Calculated properties

Within LAK on r2SCAN geometries, an In atom (bonded to 6 O; 3.91 Å from the defect) at interstitial H (charge -1; as H on metal; nearest metals In at 1.8 Å, Zn at 2.0 Å, Zn at 2.4 Å, Zn at 2.5 Å and In at 3.2 Å) in low-density amorphous InGaZnO$_4$ (5.24 g/cm³) (remark: such values missed their lab check, which had only other elements; a learned potential made the glass; usually not the lowest form at this charge) is found to have a ¹¹⁵In quadrupolar coupling constant C_Q of -205 MHz.
Within HSE06, a C atom occupying an O lattice site paired with a N atom occupying an O lattice site (CO–NO) in low quartz (SiO$_2$) (charge 0, spin 1/2, about C1 symmetry, nucleus: O with 2 Si at 1.61 to 1.62 Å, 2.81 Å from the atom with the most spin) is found to have a ¹⁷O A$_{iso}$ of -24.2 MHz, a ¹⁷O dipolar hyperfine coupling T (A∥ = a$_{iso}$ + 2T) of -2.52 MHz, an e²qQ/h for ¹⁷O of -5.49 MHz, a quadrupole asymmetry parameter of 0.14, a site spin magnetisation (Voronoi-cell integration) of 0.020 electrons and a l = 0 projected spin population in the atom's PAW sphere of 0.003 electrons.
one adsorbed copper atom at a step with a triangular microfacet (B type) on the (0001) surface of ruthenium was studied in r2SCAN+rVV10 (remark: this method missed its lab check on barriers; the program warned about an electronic state; the slab's magnetism may be an artefact), where its energy barrier for an adatom at the upper step edge to hop down to the lower terrace equals 0.591 eV, its saddle-point energy for hopping down the step relative to the terrace-diffusion saddle point equals 0.552 eV, its step-down diffusion barrier via atomic exchange, relative to the upper-edge site equals 1.036 eV and its ΔE$_{ES}$ for the exchange mechanism, E$_{TS}$(descent) − E$_{TS}$(terrace) equals 0.997 eV.
S on Si's site in diamond cubic Si in Fd-3m (charge +1, spin 1/2, about C3v symmetry, nucleus: Si with 3 Si at 2.35 Å and 1 S at 2.45 Å, with the most spin, mean of 3 alike) was studied in HSE06 (remark: the isotropic part lacks core polarization), where its Si-29 contact hyperfine constant equals -27.5 MHz and its ²⁹Si anisotropic hyperfine parameter b (with A∥ = a + 2b) equals -12.5 MHz.
Within HSE06, an Al atom occupying a Zr lattice site (AlZr) in HfZrO$_4$ in Cmmm (remark: a further charge may be stable; not checked against measurements) is found to have a most positive stable charge state of 3 e and a minimum stable charge state of -1 e.